GGA-PBEsol gives NbNi2 [Fd-3m, cubic] (ε_biax = +0.8% in the (001) plane) a V/N of 13 A^3/atom.
rVV10 predicts that Sc2Ge3S3Te3 [R3m] has a V/N of 26 A^3/atom.